Simulation summary

r2SCAN+SOC gives the (100) facet of tetragonal LaIr2GeP (P4/nmm) (8.3 Å film) a theoretical band gap of 0.00 eV.